Computed values

[HSE06 ΔSCF] atomistic model 2 of SiO2 on the (001) surface of silicon, O atom (bonded to 2 Si at 1.61 to 1.62 Å with an angle of 159°; 3.5 Å from the defect's centre; 0.2 Å into the Si from the interface) at a Si dangling bond (backed by three O) (charge 0; spin moment 1 μB; 2.6 Å into the amorphous SiO2 from the interface) in a stack (remark: atoms' shifts narrowly missed their lab check; one small model of the interface; the mean of any spin-split line; includes this model's interface dipole): core-level shift (CLS) of O 1s from its mean binding energy inside the pristine (defect-free) amorphous SiO2 = -1.15 eV
[r2SCAN ΔSCF on r2SCAN+rVV10 geometries] β-Si3N4(0001) with 6.0 NH2 and 6.0 NH per nm², O atom (in C8H8O2Ru; bonded to C; one of 2 alike) of the adsorbed product of the step Ru(chd)(CO)3 → Ru(chd)(CO)2* + CO (chd = 1,3-cyclohexadiene), coverage 0.67 per nm² (remark: not checked against measurements; the product may have lower forms): core-level O 1s binding-energy shift (relative to O bonded to C in gaseous Ru(chd)(CO)3) = -2.44 eV, initial-state part of the O 1s shift (relative to O bonded to C in gaseous Ru(chd)(CO)3) = -1.55 eV, final-state (screening) part of the O 1s shift (relative to O bonded to C in gaseous Ru(chd)(CO)3) = -0.89 eV
[HSE06 ΔSCF] SiO2 on Si0.5Ge0.5(001) biaxially strained to the Si lattice constant, O atom (bonded to 2 Si at 1.61 to 1.67 Å with an angle of 134°; 3.0 Å from the defect's centre; 1.4 Å into the amorphous SiO2 from the interface) at a Si dangling bond (backed by two Si and one Ge, a centre of the Pb family) with B in place of the Si (charge -1; spin moment 1 μB; 1.1 Å into the Si0.5Ge0.5 from the interface) in a stack (remark: atoms' shifts narrowly missed their lab check; one small model of the interface; the alloy is an ordered stand-in; the mean of any spin-split line): core-level shift (CLS) of O 1s from its mean binding energy inside the pristine (defect-free) amorphous SiO2 = -1.42 eV
[PBEsol ΔSCF on HSE06 geometries] monoclinic ZrO2(001)/amorphous SiO2 stack, O atom (bonded to 3 Zr at 2.06 to 2.11 Å; 5.9 Å into the monoclinic ZrO2 from the interface) in a stack (remark: atoms' shifts narrowly missed their lab check; one small model of the interface): O 1s core-level shift relative to the mean binding energy inside the monoclinic ZrO2 = -0.20 eV, initial-state part of the O 1s shift (relative to the mean line inside the monoclinic ZrO2) = -0.21 eV, final-state (screening) part of the O 1s shift (relative to the mean line inside the monoclinic ZrO2) = 0.01 eV
[r2SCAN ΔSCF on r2SCAN+rVV10 geometries] clean (110) surface of RuAl, O atom (bonded to H, and to Al and 2 Ru of the surface) of intact adsorbed OH, surface coverage 1.00 nm⁻² (remark: not checked against measurements): oxygen 1s core-electron binding energy shift (ΔCEBE) from O bonded to 2 H in gaseous H2O, after addition of the work function of the surface without adsorbate = -2.98 eV, O 1s binding-energy shift excluding final-state relaxation, with the pre-adsorption surface work function added (reference: O bonded to 2 H in gas-phase H2O) = 1.79 eV, O 1s binding-energy shift due to final-state effects, relative to oxygen bonded to 2 hydrogen atoms in gaseous H2O, after adding the work function of the surface without adsorbates = -4.77 eV
[r2SCAN ΔSCF] monoclinic HfO2 [P21/c], Si on Hf's site, charge 0, atom: O with 1 Si at 1.64 Å and 2 Hf at 2.07 to 2.17 Å, 1.6 Å from the defect (remark: such values missed their lab check): O 1s XPS chemical shift vs. the equivalent site in the defect-free crystal = 1.07 eV, O 1s core-level shift with respect to the site-averaged pristine bulk value = 0.83 eV, O 1s initial-state CLS vs. the equivalent site in defect-free bulk = 0.59 eV, screening contribution to the O 1s binding-energy shift with respect to the corresponding site in the pristine crystal = 0.48 eV
[LAK ΔSCF on r2SCAN geometries] amorphous oxide of In and Ga in the atomic ratio 1:5, O atom (neighbours Ga at 1.81 Å (which has 4 O), Ga at 1.97 Å (5 O), In at 2.10 Å (5 O); 2.43 Å from the defect) at interstitial H (charge -1; as H on metal; nearest metals Ga at 1.5 Å, Ga at 2.5 Å, In at 2.5 Å, Ga at 3.0 Å and Ga at 3.2 Å) (remark: not checked against measurements; a learned potential made the glass; usually not the lowest form at this charge; includes a lasting rearrangement of the glass; without the cell's charged background, about 0.2 eV higher per unit of positive charge): O 1s XPS binding energy shift vs. the mean over O atoms in the defect-free film = -0.68 eV
[r2SCAN ΔSCF on r2SCAN+rVV10 geometries] pristine copper (111) substrate, O atom (in O3Ru; bonded to Ru) of the adsorbed product of the step RuO4 → RuO3* + O*, surface coverage 1.14 nm⁻² (remark: not checked against measurements; the product may have lower forms): O 1s binding energy plus the adsorbate-free surface's work function minus the 1s binding energy of O bonded to Ru in gaseous RuO4 = -5.05 eV, initial-state term of ΔEB(O 1s) relative to O attached to Ru in RuO4 gas, after adding the work function Φ of the adsorbate-free surface = -1.20 eV, O 1s final-state shift (screening part only) vs. Ru-bonded O in RuO4(g), after adding the adsorbate-free surface work function = -3.85 eV
[LAK ΔSCF on r2SCAN geometries] amorphous HfO2 between TiN(001) electrodes with 5.2 more O per nm², O atom (bonded to 2 Hf at 2.05 to 2.07 Å and 1 Ti at 2.13 Å; 2.4 Å from the defect's centre; 2.1 Å into the amorphous HfO2 from the electrode's outer plane) at interstitial O (1.5 Å into the amorphous HfO2 from the electrode's outer plane) in a stack (remark: atoms' shifts narrowly missed their lab check; one small model of the interface; the stack has a lower, rebuilt form; includes a wider rearrangement of the stack; atoms move off their sites; the shift's zero is unsure by a few tenths of an eV): O 1s core-level shift (CLS) referenced to the average binding energy 3 to 5.5 Å from the metal in amorphous HfO2 with the defect absent = -0.49 eV
[PBEsol ΔSCF on r2SCAN geometries] orthorhombic Hf0.5Zr0.5O2 between TiN(111) electrodes with 5.6 more O per nm², O atom (bonded to 3 Ti at 2.21 to 2.28 Å and 2 Zr at 2.23 to 2.24 Å; 2.5 Å from the defect's centre; 1.4 Å outside the electrode's outer plane that the polarization points away from) at an O vacancy (3.8 Å into the orthorhombic Hf0.5Zr0.5O2 from the electrode's outer plane that the polarization points away from) in a stack (remark: atoms' shifts narrowly missed their lab check; one small model of the interface; the oxide has a head-to-head domain wall; the shift's zero is unsure by a few tenths of an eV): core-level O 1s binding-energy shift (relative to the mean line 3 to 5.5 Å from the metal in the orthorhombic Hf0.5Zr0.5O2 without the defect) = -0.06 eV, initial-state part of the O 1s shift (relative to the mean line 3 to 5.5 Å from the metal in the orthorhombic Hf0.5Zr0.5O2 without the defect) = 0.50 eV, final-state (screening) part of the O 1s shift (relative to the mean line 3 to 5.5 Å from the metal in the orthorhombic Hf0.5Zr0.5O2 without the defect) = -0.56 eV
[LAK ΔSCF on r2SCAN geometries] a-InGaZnO (In:Ga:Zn = 1:4:1), O atom (of those within 4 Å) whose 1s level changes most at an O vacancy holding one H (charge -1; with two electrons trapped on metals) (remark: not checked against measurements; a learned potential made the glass; without the cell's charged background, about 0.2 eV higher per unit of positive charge; some sites may ionize in a larger cell; some sites include a lasting rearrangement of the glass; most sites are probably less stable than at charge +1): mean O 1s core-level binding-energy shift over 6 sites (relative to the O mean in the defect-free film) = -0.35 eV, O 1s core-level shift (CLS) from the mean O 1s BE of the defect-free film, minimum across 6 sites = -0.70 eV, O 1s core-level binding energy shift relative to the O average in the defect-free film (maximum over 6 sites) = 0.27 eV
[r2SCAN ΔSCF] a-InGaZnO4 (low density, 5.53 g/cc), O atom (neighbours Ga at 1.88 Å (which has 4 O), Zn at 1.96 Å (4 O), In at 2.40 Å (6 O), In at 2.41 Å (6 O)), defect-free quenched configuration #3 (remark: not checked against measurements; a learned potential made the glass): O 1s XPS binding energy shift vs. the mean over O atoms in the defect-free film = -0.22 eV
[HSE06 ΔSCF on r2SCAN geometries] a-InGaZnO (In:Ga:Zn = 4:2:3), O atom (neighbours Zn at 1.90 Å (which has 4 O), In at 2.13 Å (5 O), In at 2.15 Å (6 O); 2.57 Å from the defect) at interstitial H (charge -1; as H on metal; nearest metals Zn at 1.6 Å, In at 2.1 Å, In at 2.9 Å, In at 3.0 Å and In at 3.1 Å) (remark: not checked against measurements; a learned potential made the glass; usually not the lowest form at this charge; without the cell's charged background, about 0.2 eV higher per unit of positive charge): O 1s XPS binding energy shift vs. the mean over O atoms in the defect-free film = -0.97 eV
[HSE06 ΔSCF] amorphous HfO2 on amorphous InGaZn4O7, O atom (bonded to 3 Hf at 1.94 to 2.21 Å; 3.2 Å from the defect's centre; 1.9 Å into the amorphous HfO2 from the interface) at an O vacancy with 2 N in place of 2 O beside it (charge +2; 0.8 Å into the amorphous InGaZn4O7 from the interface) in a stack (remark: atoms' shifts narrowly missed their lab check; one small model of the interface; includes a wider rearrangement of the stack; atoms move off their sites; includes this model's interface dipole): core-level shift (CLS) of O 1s from its mean binding energy inside the pristine (defect-free) amorphous InGaZn4O7 = 0.16 eV
[r2SCAN ΔSCF] MgO, substitutional tin impurity at the magnesium site, charge 0, atom: O with 5 Mg at 1.97 to 2.15 Å and 1 Sn at 2.31 Å, 2.3 Å from the defect (remark: such values missed their lab check): O 1s core-level binding energy shift from the defect-free crystal = -0.59 eV, O 1s BE shift due to initial-state effects, relative to the perfect lattice = -0.01 eV, core-hole screening component of the oxygen 1s XPS chemical shift vs. the defect-free crystal = -0.58 eV
[PBEsol ΔSCF on r2SCAN geometries] alpha-Al2O3 [R-3c], P on O's site, charge -1, atom: O with 4 Al at 1.79 to 2.16 Å, 2.8 Å from the defect (remark: such values missed their lab check): O 1s core-level binding energy shift from the defect-free crystal = -1.09 eV
[PBEsol ΔSCF on r2SCAN geometries] diamond-cubic Ge [Fd-3m], interstitial H next to interstitial O, at the measured lattice, charge +1, atom: O with 1 H at 0.98 Å and 2 Ge at 1.91 Å, part of the defect (remark: such values missed their lab check; one k-point can split like atoms by about 0.3 eV): O 1s binding energy minus that of interstitial oxygen in charge state 0 = 2.63 eV
[LAK ΔSCF on r2SCAN geometries] a-InGaZnO (In:Ga:Zn = 5:1:6), O atom (neighbours Zn at 1.93 Å (which has 3 O), Zn at 2.03 Å (4 O), In at 2.06 Å (4 O), Zn at 2.15 Å (4 O); 2.59 Å from the defect) at interstitial H (charge -1; as H on metal; nearest metals Zn at 1.7 Å, Zn at 1.7 Å, Zn at 1.8 Å, In at 2.9 Å and Zn at 3.3 Å) (remark: not checked against measurements; a learned potential made the glass; usually not the lowest form at this charge; includes a lasting rearrangement of the glass; without the cell's charged background, about 0.2 eV higher per unit of positive charge): O 1s XPS binding energy shift vs. the mean over O atoms in the defect-free film = 0.19 eV
[PBEsol ΔSCF on HSE06 geometries] HfO2/SiO2 (La-doped) on Si(001), O atom (bonded to 1 Si at 1.63 Å, 1 Hf at 2.22 Å and 1 La at 2.63 Å; 0.4 Å into the amorphous SiO2 from the SiO2/HfO2 interface nearest the channel's lower face) in a stack (remark: atoms' shifts narrowly missed their lab check; one small model of the interface): shift in oxygen 1s binding energy from the average for atoms inside the amorphous SiO2 layer atop the channel = -1.12 eV, O 1s core-level shift in the initial-state approximation, relative to the average for atoms inside the amorphous SiO2 covering the top face of the channel = -0.47 eV, core-hole relaxation part of the O 1s chemical shift with respect to the interior average of the amorphous SiO2 on the channel's upper surface = -0.65 eV
[PBEsol ΔSCF on r2SCAN geometries] c-In2O3, vacancy–fluorine complex (Vac_In–F_O), charge -2, on the In site with 6 O at 2.18 Å, atom: O with 3 In at 2.04 to 2.13 Å, 2.4 Å from the defect (remark: such values missed their lab check): O 1s core-level binding energy shift from the defect-free crystal = -1.46 eV
[r2SCAN ΔSCF on r2SCAN+rVV10 geometries] TiO2(001) (anatase, hydroxylated, terminal OH at 4.7 nm⁻²), O atom (in C9H21O6Ti; bonded to C and O; accepting an H bond from O) of the adsorbed product of the step O-Ti(OiPr)3* + O3 → O-Ti(OiPr)2(OCMe2-OOOH)* (earlier: Ti(OiPr)4 binds at O-H and loses OiPr as iPrOH), surface coverage 0.78 nm⁻² (remark: not checked against measurements; the real surface's full reconstruction is left out; the product may have lower forms): O 1s binding energy shift relative to O bonded to O in gas-phase O3 = -3.53 eV, O 1s XPS shift, initial-state part (ref. O bonded to O in O3 gas) = -1.01 eV, O 1s final-state shift with respect to O bound to O in gas-phase O3 = -2.52 eV
[HSE06 ΔSCF on r2SCAN geometries] a-InGaZnO (In:Ga:Zn = 2:2:1), O atom (neighbours Ga at 1.86 Å (which has 4 O), Ga at 1.90 Å (5 O), In at 2.14 Å (6 O)), defect-free quenched configuration #6 (remark: not checked against measurements; a learned potential made the glass): O 1s XPS binding energy shift vs. the mean over O atoms in the defect-free film = 0.17 eV
[PBEsol ΔSCF on HSE06 geometries] a-HfO2/a-Al2O3 stack, O atom (bonded to 1 H at 1.00 Å and 3 Hf at 2.14 to 2.34 Å; bonded to the added H; 4.2 Å into the amorphous HfO2 from the interface) at interstitial H (charge +1; 4.7 Å into the amorphous HfO2 from the interface) in a stack (remark: atoms' shifts narrowly missed their lab check; one small model of the interface): O 1s binding energy shift with respect to the same atom without the defect = 1.73 eV, ΔEB^initial(O 1s) vs. the same atom without the defect = 1.21 eV, final-state component of the O 1s CLS vs. the same atom in the defect-free cell = 0.52 eV
[HSE06 ΔSCF on r2SCAN+rVV10 geometries] low-cristobalite SiO2 (101) facet terminated by single silanols at 4.9/nm², O atom (in Cl4HMoO; bonded to H and Mo; donating an H bond to O) of the adsorbed product of the step O-H* + MoOCl4 → O-MoCl4(OH)*, surface coverage 0.61 nm⁻² (remark: not checked against measurements; the product may have lower forms): O 1s core-electron binding energy shift (ΔCEBE) relative to O bound to Mo in an isolated MoOCl4 molecule = -1.42 eV